First-principles data

When a CuInP2S6-type monolayer of CuInP2Se6 (in a form with no polar shift, on its own relaxed lattice) is calculated with LDA (remark: not checked against measurements), the ΔE relative to the polar state is 45.78 meV per 10-atom cell.
We ran r2SCAN on CuInP<sub>2</sub>S<sub>6</sub>-structured CuInP<sub>2</sub>S<sub>6</sub> in the monolayer limit (biaxially strained by +2%, polar distortion removed, polar-phase cell retained) (remark: not checked against measurements) and found that its ΔE relative to the polar state is 370.36 meV per 10-atom cell.